First-principles data

1. H solute atom at the Σ9 (114) symmetric tilt grain boundary about the [1-10] axis in body-centred cubic W, most stable site, one solute atom per 0.85 nm²: DFT (r2SCAN) nearest W neighbor distance of the H solute 1.96 Å, Bader charge of the hydrogen solute -0.44 e, Voronoi volume of the H solute 10.8 Å3